DFT results

## one adsorbed silver atom at a step with a triangular microfacet (B type) on the (111) surface of copper
r²SCAN+rVV10 results
ΔE(terrace → step foot): -0.568 eV